We ran optB88-vdW on neutral O at an interstitial site in NaBaGaF6 (sodium barium gallium fluoride) (P312) (27 atoms per supercell) and found that its calculated widest gap near the Fermi level is 3.754 eV and its calculated gap between filled and empty levels is 3.754 eV.
When Hf4TiS4Se6 (P3m1) is calculated with HSE06+D3(BJ), the calculated widest gap near the Fermi level is 0.563 eV and the calculated gap between filled and empty levels is 0.563 eV.
We ran HISS on a neutral S-on-P antisite in a sheet of CaPS3 (40-atom cell) and found that its calculated widest gap near the Fermi level is 1.840 eV, its calculated gap between filled and empty levels is 1.810 eV, its net spin moment of the cell is 1 μB and its largest spin moment on one atom is 0.164 μB.
When a neutral La antisite on the Ru site in double perovskite LiLa2RuO6 (40 atoms per supercell) is calculated with PBE0 (remark: not the ground state), the calculated widest gap near the Fermi level is 1.680 eV, the calculated gap between filled and empty levels is 0.778 eV, the net spin moment of the cell is 7 μB and the largest spin moment on one atom is 1.785 μB.
We ran HSE on Bi-site Lu in Bi2O2Te (I4/mmm) (1 out of 10) and found that its calculated widest gap near the Fermi level is 0.582 eV and its calculated gap between filled and empty levels is 0.582 eV.
We ran GW (G₀W₀@PBEsol) on Cu2Al2Se3Te (C2) and found that its calculated widest gap near the Fermi level is 1.639 eV and its calculated gap between filled and empty levels is 1.639 eV.
We ran CAM-B3LYP+SOC on a neutral S vacancy defect in CsIrS2 (cesium iridium sulfide) (P6_3/mmc) (32 atoms per supercell) (remark: doubtful: the k-mesh, or the interpolation on it, may be too coarse) and found that its calculated widest gap near the Fermi level is 3.158 eV and its calculated gap between filled and empty levels is 3.158 eV.
When zincblende AlP (F-43m) is calculated with GGA-PBEsol, the calculated widest gap near the Fermi level is 1.450 eV and the calculated gap between filled and empty levels is 1.450 eV. In experiments on AlP (F-43m), the band gap is 2.45 eV (zincblende, 298 K, indirect).